First-principles data

crystal; case; method; remark; ionization energy [eV]
ScGe2SbSe5; atomically thin sheet; HSE06 hybrid DFT; doubtful; 5.00
Mo2SSe3; atomically thin sheet, uniaxial ε = +3.2% along the shortest lattice translation; HSE06@PBE; doubtful; 5.43
BiSbTe3; atomically thin sheet; PBE0@PBE; doubtful; 5.77
GaS; atomically thin sheet; DFT (PBEsol); -; 6.26
Pb2SSe; atomically thin sheet; DFT (PBE); -; 4.25
WSe2; atomically thin sheet; revPBE; -; 5.00
NiCl2; atomically thin sheet; rVV10; -; 6.82
SiP; sheet, on the lattice of GeP; HSE06@PBE; -; 6.13
MoSeTe; sheet; LAK; doubtful; 5.71
Bi2Te3; sheet, +2% biaxial strain in its plane; DFT (PBE); -; 5.54
TlI; atomically thin sheet; DFT-LDA; -; 5.24
ZrPtSe4; atomically thin sheet; DFT (PBE); -; 5.17